First-principles data

r²SCAN gives WPdPt in Imm2 an elastic tensor component C11 of 492 GPa, an elastic tensor component C12 of 237 GPa, an elastic tensor component C13 of 132 GPa, an elastic tensor component C22 of 418 GPa, an elastic tensor component C23 of 226 GPa and an elastic tensor component C33 of 503 GPa.
r²SCAN predicts that Cu₂NiZn₆ in P3̄m1 has an ε_1 at 633 nm of -4.2 and an imaginary part of the dielectric function at 633 nm of 17.
r²SCAN gives Ni5Ir in Amm2 a mean atoms-in-molecules (AIM) charge on Ni of 0.09 e and a mean atoms-in-molecules (AIM) charge on Ir of -0.44 e.
r2SCAN+rVV10 shifted to the HSE06 gap gives CsKCu2I4 in I222 a refractive index extrapolated to infinite wavelength of 1.89, a high-frequency dielectric constant ε_∞ of 3.58, a refractive index n (λ = 589 nm) of 1.96, a birefringence Δn at long wavelengths of 0.024, a Δn at 589 nm of 0.010 and an Abbe value of 17.
r²SCAN predicts that InPt₂Sn₂ in P6₃/mmc has a mean atoms-in-molecules (AIM) basin volume for Pt of 24.1 Å³, a mean atoms-in-molecules (AIM) basin volume for In of 18.4 Å³ and a mean atoms-in-molecules (AIM) basin volume for Sn of 20.4 Å³.
r²SCAN gives Hf2NbSi2 in P4/mbm a mean atoms-in-molecules (AIM) charge on Hf of 1.35 e, a mean atoms-in-molecules (AIM) charge on Nb of 0.37 e and a mean atoms-in-molecules (AIM) charge on Si of -1.54 e.
r²SCAN gives MgS₈Y₆ in Fm3̄m a shortest Mg–S distance of 2.64 Å and a shortest Y–S distance of 2.75 Å.
r²SCAN predicts that AlCdRhS₄ in P4₁22 has a mean atoms-in-molecules (AIM) basin volume for Cd of 20.0 Å³, a mean atoms-in-molecules (AIM) basin volume for Al of 4.8 Å³, a mean atoms-in-molecules (AIM) basin volume for Rh of 14.4 Å³ and a mean atoms-in-molecules (AIM) basin volume for S of 23.7 Å³.
r²SCAN gives C₂TiV in R3̄m an E_form of -0.77 eV atom⁻¹.
r²SCAN predicts that yttrium oxysulfate (Y₂O₂(SO₄)) in C2/c has a band gap pressure coefficient of 21.6 meV/GPa, a calculated derivative of the band gap with respect to ln V of -2.84 eV, a calculated dE_g^dir/d ln V of -2.42 eV and an incompressibility K of 131 GPa.
r2SCAN+rVV10 predicts that Ag2NbF8 in C2/m has a mean atoms-in-molecules (AIM) charge on Ag of 1.09 e, a mean atoms-in-molecules (AIM) charge on Nb of 3.16 e and a mean atoms-in-molecules (AIM) charge on F of -0.67 e.
r2SCAN+rVV10 gives GaSb₄Sr₄ in P4₂/nmc a Fermi-level DOS including spin-orbit effects of 0.42 per eV per atom.
r2SCAN+rVV10 gives Cl₆GdK₃ in R3̄ a mean atomic volume of 32.2 Å³/atom.
r²SCAN gives La5Zn3 in I4/mcm a N(E_F) of 0.86 per eV per atom.
r2SCAN+rVV10 gives BaBi₄In₃ in C2/m an elastic tensor component C44 of 9.2 GPa, an elastic tensor component C55 of 12.7 GPa, an elastic tensor component C66 of 5.6 GPa, an elastic tensor component C15 of 1.4 GPa, an elastic tensor component C25 of 1.6 GPa and an elastic tensor component C35 of 0.3 GPa.
r²SCAN gives C15 LaNi₂ a lanthanum 5d occupation number per atom of 2.6, a DOS-weighted average of E − E_F over occupied La 5d states of -2.81 eV, a lanthanum 4f occupation number per atom of 0.3, a DOS-weighted average of E − E_F over occupied La 4f states of -1.95 eV, a nickel 3d occupation number per atom of 8.8 and a DOS-weighted average of E − E_F over occupied Ni 3d states of -1.94 eV.
r²SCAN predicts that Co₅Mn₆Pt in Immm has a worst-axis ρ_0λ of 10.8 ×10⁻¹⁶ Ω m² and a current spin polarisation P of 79 %.
r2SCAN+U+rVV10 predicts that C₂H₉CoNO₇P₂ in P1̄ has a modulus of rigidity of 23.2 GPa, a Young modulus of 58.6 GPa, a Poisson's ratio of 0.27, a D_calc of 2.42 g/cm^3, an incompressibility K of 37.0 GPa and an A_U of 2.1.
r2SCAN+U predicts that Bi₂CuO₇V in P1̄ has a mean atoms-in-molecules (AIM) charge on Bi of 2.05 e, a mean atoms-in-molecules (AIM) charge on Cu of 1.30 e, a mean atoms-in-molecules (AIM) charge on V of 2.24 e and a mean atoms-in-molecules (AIM) charge on O of -1.09 e.
r²SCAN gives DyPbPd in P6̄2m a volume-normalized absorption cross section of a small nanosphere in water (400–700 nm) of 14 μm²/μm³ and a volume-normalized absorption cross section of a small nanosphere in water (700–1350 nm) of 3.4 μm²/μm³.
r²SCAN predicts that AsCu₃SSe₃ in Cm has an elastic tensor component C11 of 112 GPa, an elastic tensor component C12 of 38.6 GPa, an elastic tensor component C13 of 58.8 GPa, an elastic tensor component C22 of 118 GPa, an elastic tensor component C23 of 60.3 GPa and an elastic tensor component C33 of 93.7 GPa.
r2SCAN+rVV10 gives C₈H₈S₄ in P2₁/c an energy spacing of the two uppermost valence bands of 0.00 eV.
r2SCAN+rVV10 predicts that C₂₆H₂₄CuN₆O₆ in P1̄ has a mean atoms-in-molecules (AIM) basin volume for N of 15.1 Å³, a mean atoms-in-molecules (AIM) basin volume for H of 6.0 Å³, a mean atoms-in-molecules (AIM) basin volume for Cu of 11.0 Å³, a mean atoms-in-molecules (AIM) basin volume for C of 9.4 Å³ and a mean atoms-in-molecules (AIM) basin volume for O of 17.2 Å³.
r2SCAN+rVV10 predicts that K₂LuNaP₂ in Ibam has a shortest Lu–P distance of 2.67 Å, a shortest Na–P distance of 2.92 Å and a shortest K–P distance of 3.25 Å.